* oxygen vacancy with an added fluorine atom near the interface of orthorhombic Hf₀.₅Zr₀.₅O₂(100) deposited on amorphous SiO₂, 5.7 angstroms inside the SiO₂ (amorphous) from interface 1: TASK (remark: one site in one model; one charge is only metastable; the same calculation in HSE06 missed its lab check) transition level above valence band of orthorhombic Hf0.5Zr0.5O2 (0/-1) 5.29 eV